DFT results

ωB97M-V//r²SCAN+rVV10 gives Si(nPr)(OMe)3 adsorbed on amorphous SiO2 with 4.1 F per nm² (coverage 0.69 per nm², intact) (remark: not checked against measurements; one small patch, and a learned potential made the glass; the surface is metastable, as it has a lower form) an adsorption energy (negative if bound) of -0.92 eV.